According to r2SCAN+rVV10, the etch step (*Si)(*SiH)2Si(OH) + OH(g) → (*SiH)2Si(OH)2 + *Si• (OH• breaking the Si-Si back bond) on Si(110):H with one H per top Si (surface area of 1.25 nm² per cell) has a length of the new Si-O bond in the product of 1.65 Å.
According to r2SCAN+rVV10, the reaction O-Si(SiCl3)Cl2* + tBuOH → O-Si(SiCl3)Cl(OtBu)* + HCl (co-reactant's ligand exchange; following O-H* + Si2Cl6 → O-Si(SiCl3)Cl2* + HCl; the grafted Si is bonded to one O of the surface; SiCl3 = trichlorosilyl) on α-cristobalite SiO2(101) with 4.9 single silanols per nm² (1.63 nm² cell) has a length of the new Si-O bond in the product of 1.63 Å and a length of the new H-O bond in the product of 0.98 Å.
At the r2SCAN+rVV10 level, the reaction O-H* + SiH2Cl2 → O-SiH2Cl* + HCl (first ligand exchange) on wurtzite ZnO(101̄0), hydroxylated with 3.0 nm⁻² terminal OH, 3.0 nm⁻² bridging OH and 3.0 nm⁻² H₂O (A = 1.34 nm² per surface cell) shows a length of the new Si-O bond in the product of 1.61 Å.